Computed values

vdW-DF2 predicts that a (11-20)-oriented Al2CoNi2Ti surface in P3m1 (8.2 Å slab) has a N(E) within ~0.2 eV of EF of 0.753 states/eV per atom.